Simulation summary

DFT (PBEsol) run on CaLaAuCu [P3m1] finished: volume = 25.7 Å³/atom
vdW-DF-C09 run on ordered ScIn0.5Ga0.5O3 [P-3m1] (remark: doubtful: it includes the strain energy of another functional's geometry) finished: formation energy = -2.74 eV/atom
PET-OMat-S (machine-learned potential) run on CuAu7Ag2 [C2] finished: transverse speed of sound in a polycrystal = 1.042 km/s, elastic Debye temperature = 136.3 K
DFT (PBEsol) run on AuCuCoSn [P3m1] finished: lowest optical phonon at the zone centre (negative if imaginary) = 103.5 cm⁻¹, resistivity from phonons at 300 K (in the basal plane) = 23.15 μΩ cm, resistivity from phonons at 300 K (along c) = 35.54 μΩ cm, electron-phonon coupling constant λ = 0.325, electrons' mean free path at 300 K = 5.181 nm
vdW-DF2 run on Zn4GeSe5 [I4] finished: mean electron effective mass = 0.29 m_e
MACE-MPA-0 (machine-learned potential) run on AlPOSe3 [P1] finished: formation energy = -0.89 eV/atom
HSE06 hybrid DFT run on ordered In0.25Ga0.75Sb0.5As0.5 [Pmm2] finished: formation energy = -0.30 eV/atom
HSE06 hybrid DFT run on La3GdY4Bi4 [C2/m] finished: net magnetic moment = 0.71 μB/atom